DFT results

At the GFN1-xTB (tight binding) level, c-boron nitride (biaxially strained by +1% in the (001) plane) shows a min. optical phonon freq. at Γ (imag. as negative) of 986.7 cm^-1.